With r2SCAN, we obtain for a (2 1 0)-oriented Heusler Co2FeSi surface a work function of 4.5 eV.
With r²SCAN+rVV10, we obtain for defect chalcopyrite zinc gallium telluride a density of 5.64 g/cm³, an energy above competing phases of -17 meV/atom and a cohesive energy of 2.98 eV/atom. Measurements on ZnGa2Te4 (I-4) find a density of 5.67 g/cm³ (defect chalcopyrite, structure assignment uncertain).
With r²SCAN+rVV10 with HSE06 band edges, we obtain for Dy2O2Te(101) deposited on RbLuO2(10-14), fit 3 (remark: 4f levels left out) a valence offset (film less substrate) of 2.54 eV and a conduction offset (film less substrate) of -0.961 eV.
Calculations on TbN(100) deposited on KF(100) with r²SCAN+rVV10 with HSE06 band edges (remark: 4f levels left out) yield a valence offset (film less substrate) of 6.41 eV and a conduction offset (film less substrate) of -1.26 eV.
Calculations on YCu5(0001) grown on PdCoO2(0001) with r²SCAN+rVV10 yield a work of separation of 5.13 J/m², a shortest distance across of 2.57 Å and a contact potential of -0.420 eV.
Calculations on the Sr-terminated SrSnO3(010)–Ir(111) interface with r²SCAN+rVV10 (remark: this method failed a lab check: a work of adhesion's change between two substrates) yield a work of separation of 0.930 J/m², a work of adhesion (at most twice the metal's surface energy) of 0.930 J/m² and a contact angle of 133 degrees.
Calculations on CuSe2(010) grown on V2AlC(0001) with r²SCAN+rVV10 yield a work of separation of 3.90 J/m², a shortest distance across of 2.39 Å and a contact potential of 0.317 eV.
Calculations on the Pd(100)/monolayer PtS2 contact with r²SCAN+rVV10 with HSE06 band edges (remark: this method failed a lab check: a barrier's change between two contacts, against spectra) yield an electron barrier of 1.22 eV and a hole barrier of 1.43 eV.
With r²SCAN+rVV10 with HSE06 band edges, we obtain for the SrNb4O6(001)/cubic C(100) contact (remark: this method failed a lab check: a barrier's change between two metals on one substrate) an electron barrier of 4.26 eV and a hole barrier of 1.05 eV.
Calculations on CdF2(110) grown on Ta3N5(001) with r²SCAN+rVV10 yield a work of separation of 1.94 J/m², a shortest distance across of 1.99 Å and an interface dipole of 0.793 eV.
Calculations on P3121 AlPO4(0001) on P63/mmc MoS2(0001) with r²SCAN+rVV10 with HSE06 band edges yield a valence offset (film less substrate) of -2.57 eV and a conduction offset (film less substrate) of 3.82 eV.
With r²SCAN+rVV10, we obtain for CdF2(111) grown on Ar(111) a work of separation of 0.171 J/m², a shortest distance across of 3.49 Å and an interface dipole of 0.273 eV.
With r²SCAN+rVV10 with HSE06 band edges, we obtain for CaSe(100) deposited on Cu2ZnSiTe4(001) a valence offset (film less substrate) of -1.09 eV and a conduction offset (film less substrate) of 0.879 eV.
With QSGW with the vertex, we obtain for BaZnS2 (Pnma) a band gap by QSGW with the vertex of 3.77 eV and a least direct gap by QSGW with the vertex of 3.77 eV.
Calculations on P4/mbm V3B2(100) on Fm-3m SrO(100) with r²SCAN+rVV10 yield a shortest distance across of 1.84 Å and an interface dipole of 2.83 eV.
Calculations on ThOS(001) deposited on MgAl2C2(0001) with r²SCAN+rVV10 with HSE06 band edges yield a valence offset (film less substrate) of -1.79 eV and a conduction offset (film less substrate) of -2.47 eV.